Computed values

Crystal & Space group & Functional & B$_{2}$NP–B$_{2}$NAs mixing energy (R3m endmembers as reference) [meV per atom] \\
\hline
B8N4As3P & R3m & GFN1-xTB (tight binding) & 15.36 \\